{"compound": "amorphous InGaZnO₄ cooled from the melt at 3 K/ps", "system": "O atom (bonded to 3 Ga; 2.54 Å from the defect) at an O vacancy holding two H (charge +2; as one H on metal and a hydroxyl; the missing O was bonded to 3 Ga; nearest metals Ga at 1.6 Å, Ga at 2.1 Å, Ga at 2.7 Å, Ga at 2.9 Å and In at 3.4 Å)", "method": "LAK on r²SCAN geometries", "remark": "such values missed their lab check; a learned potential made the glass; includes a lasting rearrangement of the glass", "¹⁷O C_Q [MHz]": 4.87}